First-principles data

formula & system & functional & remark & mean bond length in cation layer 1 (counted from the surface, mean of both faces) [Å] & mean bond length in cation layer 2 (counted from the surface, mean of both faces) [Å] & mean bond length in cation layer 3 (counted from the surface, mean of both faces) [Å] & mean bond length in cation layer 4 (counted from the surface, mean of both faces) [Å] \\
\hline
a free-standing (100) film of 8 cation layers cut from antipolar orthorhombic (Pbca) Hf0.5Zr0.5O2 & indexed on a 10.0 × 5.2 × 5.1 Å cell, Hf and Zr in alternate planes, bare & r2SCAN+rVV10 & not checked against measurements & 2.080 & 2.137 & 2.144 & 2.141 \\